Computed values

When Tb-doped antipolar orthorhombic Pbca ZrO2 with 6.25% Tb on the cation sites and 1.56% charge-compensating O vacancies on the O sites (zero pressure, one Zr30Tb2O63 SQS) is calculated with PBEsol (remark: not checked against measurements), the pseudocubic short-axis length is 5.041 angstrom, the median of the three pseudocubic lattice parameters is 5.102 angstrom and the largest pseudocubic lattice parameter is 5.262 angstrom.
We ran r2SCAN+rVV10 on polar orthorhombic (Pca21) HfO2 with Al on 6.25% of the cation sites and Ta on 6.25% of the cation sites (clamped to the polar phase's (001) plane at -2% biaxial strain, in its own lowest orientation, one quasi-random Hf28Al2Ta2O64 cell) (remark: not checked against measurements) and found that its pseudocubic short-axis length is 4.880 angstrom, its median of the three pseudocubic lattice parameters is 5.129 angstrom and its largest pseudocubic lattice parameter is 5.245 angstrom.
We ran r²SCAN on Sc-doped monoclinic HfO2 (P21/c) with Sc on 12.5% of cation sites and charge-compensating vacancies on 3.12% of O sites (epitaxially strained to the (001) plane of the polar phase at 0% biaxial strain, in its own lowest-energy orientation, single Hf28Sc4O62 SQS) (remark: not checked against measurements) and found that its pseudocubic short-axis length is 5.041 angstrom, its median of the three pseudocubic lattice parameters is 5.220 angstrom and its largest pseudocubic lattice parameter is 5.286 angstrom.
When P42/nmc tetragonal ZrO2 containing 6.25% calcium and 12.5% niobium on the metal sites (zero pressure, one Zr26Nb4Ca2O64 SQS) is calculated with r2SCAN+rVV10 (remark: not checked against measurements), the pseudocubic short-axis length is 5.076 angstrom, the median of the three pseudocubic lattice parameters is 5.094 angstrom and the largest pseudocubic lattice parameter is 5.241 angstrom.
When polar orthorhombic (Pca21) Hf0.5Zr0.5O2 with Y on 6.25% of the cation sites and Ta on 6.25% of the cation sites (epitaxially strained to the (001) plane of the polar phase at -2% biaxial strain, in its own lowest-energy orientation, single Hf14Zr14Y2Ta2O64 SQS) is calculated with LDA (remark: not checked against measurements), the pseudocubic short-axis length is 4.907 angstrom, the median of the three pseudocubic lattice parameters is 5.098 angstrom and the largest pseudocubic lattice parameter is 5.221 angstrom.
We ran LDA on Sc-doped antipolar orthorhombic Pbca HfO2 with 6.25% Sc on the cation sites and 1.56% charge-compensating O vacancies on the O sites (epitaxially strained to the (001) plane of the polar phase at 0% biaxial strain, in its own lowest-energy orientation, single Hf30Sc2O63 SQS) (remark: not checked against measurements) and found that its pseudocubic short-axis length is 4.977 angstrom, its median of the three pseudocubic lattice parameters is 5.001 angstrom and its largest pseudocubic lattice parameter is 5.174 angstrom.
When antipolar orthorhombic (Pbca) Hf0.5Zr0.5O2 with N on 1.56% of the anion sites and F on 1.56% of the anion sites (zero pressure, one Hf16Zr16O62NF SQS) is calculated with r²SCAN (remark: not checked against measurements), the pseudocubic short-axis length is 5.031 angstrom, the median of the three pseudocubic lattice parameters is 5.089 angstrom and the largest pseudocubic lattice parameter is 5.249 angstrom.
We ran r²SCAN on antipolar orthorhombic (Pbca) HfO2 with Ti on 6.25% of the cation sites (clamped to the polar phase's (001) plane at +1% biaxial strain, in its own lowest orientation, one quasi-random Hf30Ti2O64 cell) (remark: not checked against measurements) and found that its pseudocubic short-axis length is 4.950 angstrom, its median of the three pseudocubic lattice parameters is 5.061 angstrom and its largest pseudocubic lattice parameter is 5.295 angstrom.
We ran r²SCAN on antipolar orthorhombic (Pbca) HfO2 with Nd on 6.25% of the cation sites and compensating vacancies on 1.56% of the O sites (clamped to the polar phase's (111) plane at +2% biaxial strain, in its own lowest orientation, one quasi-random Hf30Nd2O63 cell) (remark: not checked against measurements) and found that its pseudocubic short-axis length is 5.104 angstrom, its median of the three pseudocubic lattice parameters is 5.120 angstrom and its largest pseudocubic lattice parameter is 5.294 angstrom.
When HfO2:La,P (3.12 and 3.12 cat%, respectively) in the monoclinic P21/c phase (zero pressure, one Hf30LaPO64 SQS) is calculated with PBEsol (remark: not checked against measurements), the pseudocubic short-axis length is 5.127 angstrom, the median of the three pseudocubic lattice parameters is 5.172 angstrom and the largest pseudocubic lattice parameter is 5.345 angstrom.
We ran PBEsol on antipolar orthorhombic (Pbca) Hf0.5Zr0.5O2 with Ga on 9.38% of the cation sites and P on 9.38% of the cation sites (stress-free, one quasi-random Hf13Zr13Ga3P3O64 cell) (remark: not checked against measurements) and found that its pseudocubic short-axis length is 4.975 angstrom, its median of the three pseudocubic lattice parameters is 5.104 angstrom and its largest pseudocubic lattice parameter is 5.209 angstrom.
When oxygen-deficient ferroelectric o-phase ZrO2 (Pca2_1), uncompensated, O-site vacancy fraction 1.56% (coherent with the polar phase's (111) plane at 0% biaxial strain, in its own energetically preferred orientation, Zr32O63 simulation cell) is calculated with r2SCAN+rVV10 (remark: not checked against measurements), the pseudocubic short-axis length is 5.062 angstrom, the median of the three pseudocubic lattice parameters is 5.075 angstrom and the largest pseudocubic lattice parameter is 5.268 angstrom.
We ran HSE06 on tetragonal ZrO2 in P42/nmc with La at 3.12% and Sc at 3.12% of the cation sites and O vacancies at 1.56% of the O sites for charge neutrality (zero pressure, one Zr30LaScO63 SQS) (remark: not checked against measurements; the tetragonal cell is distorted, and is tetragonal only on average) and found that its pseudocubic short-axis length is 5.105 angstrom, its median of the three pseudocubic lattice parameters is 5.106 angstrom and its largest pseudocubic lattice parameter is 5.210 angstrom.
We ran PBEsol on Sc/H co-doped o-HfO2 (nonpolar Pbcn, Sc on 6.25% of cation sites, H on 3.12% of anion sites) (zero pressure, one Hf30Sc2O62H2 SQS) (remark: not checked against measurements) and found that its pseudocubic short-axis length is 4.907 angstrom, its median of the three pseudocubic lattice parameters is 5.198 angstrom and its largest pseudocubic lattice parameter is 5.703 angstrom.
When Be-doped antipolar orthorhombic Pbca HfO2 with 3.12% Be on the cation sites and 1.56% charge-compensating O vacancies on the O sites (epitaxially strained to the (111) plane of the polar phase at +2% biaxial strain, in its own lowest-energy orientation, single Hf31BeO63 SQS) is calculated with r2SCAN+rVV10 (remark: not checked against measurements), the pseudocubic short-axis length is 5.058 angstrom, the median of the three pseudocubic lattice parameters is 5.072 angstrom and the largest pseudocubic lattice parameter is 5.267 angstrom.
When monoclinic (P21/c) ZrO2 with N on 3.12% of the anion sites and Cl on 3.12% of the anion sites (stress-free, Zr32O60N2Cl2 cell) is calculated with LDA (remark: not checked against measurements), the pseudocubic short-axis length is 5.119 angstrom, the median of the three pseudocubic lattice parameters is 5.225 angstrom and the largest pseudocubic lattice parameter is 5.234 angstrom.
When antipolar orthorhombic (Pbca) ZrO2 with Ti on 12.5% of the cation sites (clamped to the polar phase's (001) plane at -2% biaxial strain, in its own lowest orientation, one quasi-random Zr28Ti4O64 cell) is calculated with LDA (remark: not checked against measurements), the pseudocubic short-axis length is 4.872 angstrom, the median of the three pseudocubic lattice parameters is 5.082 angstrom and the largest pseudocubic lattice parameter is 5.177 angstrom.
We ran r²SCAN on Ag-doped antipolar orthorhombic Pbca HfO2 with 6.25% Ag on the cation sites and 4.69% charge-compensating O vacancies on the O sites (zero pressure, one Hf30Ag2O61 SQS) (remark: not checked against measurements) and found that its pseudocubic short-axis length is 5.000 angstrom, its median of the three pseudocubic lattice parameters is 5.110 angstrom and its largest pseudocubic lattice parameter is 5.229 angstrom.
When antipolar orthorhombic (Pbca) Hf0.5Zr0.5O2 with Ce on 12.5% of the cation sites (clamped to the polar phase's (111) plane at 0% biaxial strain, in its own lowest orientation, one quasi-random Hf14Zr14Ce4O64 cell) is calculated with r2SCAN+rVV10 (remark: not checked against measurements), the pseudocubic short-axis length is 5.085 angstrom, the median of the three pseudocubic lattice parameters is 5.125 angstrom and the largest pseudocubic lattice parameter is 5.278 angstrom.
When tetragonal (P42/nmc) HfO2 with Tm on 6.25% of the cation sites and compensating vacancies on 1.56% of the O sites (stress-free, one quasi-random Hf30Tm2O63 cell) is calculated with r²SCAN (remark: not checked against measurements; the tetragonal cell has distorted in this method), the pseudocubic short-axis length is 5.078 angstrom, the median of the three pseudocubic lattice parameters is 5.099 angstrom and the largest pseudocubic lattice parameter is 5.184 angstrom.
When polar orthorhombic (Pca21) Hf0.5Zr0.5O2 with Zn on 3.12% of the cation sites and compensating vacancies on 1.56% of the O sites (clamped to the polar phase's (111) plane at +2% biaxial strain, in its own lowest orientation, one quasi-random Zr16Hf15ZnO63 cell) is calculated with r2SCAN+rVV10 (remark: not checked against measurements), the pseudocubic short-axis length is 5.082 angstrom, the median of the three pseudocubic lattice parameters is 5.104 angstrom and the largest pseudocubic lattice parameter is 5.297 angstrom.
When Nd-doped, O-deficient tetragonal ZrO2 (P42/nmc) with Nd on 6.25% of cation sites and compensating vacancies on 1.56% of O sites (epitaxially strained to the (111) plane of the polar phase at -2% biaxial strain, in its own lowest-energy orientation, single Zr30Nd2O63 SQS) is calculated with LDA (remark: not checked against measurements), the pseudocubic short-axis length is 5.038 angstrom, the median of the three pseudocubic lattice parameters is 5.070 angstrom and the largest pseudocubic lattice parameter is 5.089 angstrom.
We ran PBEsol on non-polar orthorhombic (Pbcn) HfO2 with La on 12.5% of the cation sites and compensating vacancies on 3.12% of the O sites, with the dopants filling adjacent cation planes in turn, normal to the polar phase's b axis (variable-cell relaxation to zero stress, Hf28La4O62 supercell) (remark: not checked against measurements) and found that its pseudocubic short-axis length is 5.075 angstrom, its median of the three pseudocubic lattice parameters is 5.170 angstrom and its largest pseudocubic lattice parameter is 5.544 angstrom.
When tetragonal Hf0.5Zr0.5O2 in P42/nmc with Al at 3.12% and Gd at 3.12% of the cation sites and O vacancies at 1.56% of the O sites for charge neutrality (zero pressure, one Hf15Zr15AlGdO63 SQS) is calculated with r2SCAN+rVV10 (remark: not checked against measurements), the pseudocubic short-axis length is 5.075 angstrom, the median of the three pseudocubic lattice parameters is 5.076 angstrom and the largest pseudocubic lattice parameter is 5.186 angstrom.
We ran LDA on antipolar orthorhombic (Pbca) HfO2 with Gd on 6.25% of the cation sites and compensating vacancies on 1.56% of the O sites (clamped to the polar phase's (001) plane at +1% biaxial strain, in its own lowest orientation, one quasi-random Hf30Gd2O63 cell) (remark: not checked against measurements) and found that its pseudocubic short-axis length is 4.950 angstrom, its median of the three pseudocubic lattice parameters is 5.046 angstrom and its largest pseudocubic lattice parameter is 5.251 angstrom.
When Hf0.5Zr0.5O2:Zn,W (3.12 and 3.12 cat%, respectively) in the monoclinic P21/c phase (zero pressure, one Hf15Zr15ZnWO64 SQS) is calculated with HSE06 (remark: not checked against measurements), the pseudocubic short-axis length is 5.132 angstrom, the median of the three pseudocubic lattice parameters is 5.173 angstrom and the largest pseudocubic lattice parameter is 5.310 angstrom.
We ran PBEsol on ZrO2:La (Pca2₁, 6.25% cation-site substitution, 1.56% of O sites vacant for charge balance) (epitaxially strained to the (111) plane of the polar phase at +1% biaxial strain, in its own lowest-energy orientation, single Zr30La2O63 SQS) (remark: not checked against measurements) and found that its pseudocubic short-axis length is 5.097 angstrom, its median of the three pseudocubic lattice parameters is 5.135 angstrom and its largest pseudocubic lattice parameter is 5.303 angstrom.
We ran r²SCAN on cation-anion co-doped m-HfO2 (P21/c), La on 6.25% of cation sites, H on 3.12% of anion sites (zero pressure, one Hf30La2O62H2 SQS) (remark: not checked against measurements) and found that its pseudocubic short-axis length is 5.146 angstrom, its median of the three pseudocubic lattice parameters is 5.212 angstrom and its largest pseudocubic lattice parameter is 5.311 angstrom.
We ran r2SCAN+rVV10 on P42/nmc tetragonal ZrO2 containing 3.12% gallium and 3.12% vanadium on the metal sites (zero pressure, one Zr30GaVO64 SQS) (remark: not checked against measurements) and found that its pseudocubic short-axis length is 5.073 angstrom, its median of the three pseudocubic lattice parameters is 5.078 angstrom and its largest pseudocubic lattice parameter is 5.201 angstrom.
We ran r2SCAN+rVV10 on Gd-doped antipolar orthorhombic Pbca Hf0.5Zr0.5O2 with 12.5% Gd on the cation sites and 3.12% charge-compensating O vacancies on the O sites (epitaxially strained to the (001) plane of the polar phase at -2% biaxial strain, in its own lowest-energy orientation, single Hf14Zr14Gd4O62 SQS) (remark: not checked against measurements) and found that its pseudocubic short-axis length is 4.985 angstrom, its median of the three pseudocubic lattice parameters is 5.162 angstrom and its largest pseudocubic lattice parameter is 5.298 angstrom.
We ran LDA on tetragonal (P42/nmc) Hf0.5Zr0.5O2 with Sr on 6.25% of the cation sites and W on 6.25% of the cation sites (stress-free, one quasi-random Hf14Zr14Sr2W2O64 cell) (remark: not checked against measurements; the tetragonal cell is distorted, and is tetragonal only on average) and found that its pseudocubic short-axis length is 5.052 angstrom, its median of the three pseudocubic lattice parameters is 5.081 angstrom and its largest pseudocubic lattice parameter is 5.132 angstrom.
When monoclinic (P21/c) Hf0.5Zr0.5O2 with Ga on 3.12% of the cation sites and P on 3.12% of the cation sites (stress-free, one quasi-random Hf15Zr15GaPO64 cell) is calculated with PBEsol (remark: not checked against measurements), the pseudocubic short-axis length is 5.134 angstrom, the median of the three pseudocubic lattice parameters is 5.139 angstrom and the largest pseudocubic lattice parameter is 5.328 angstrom.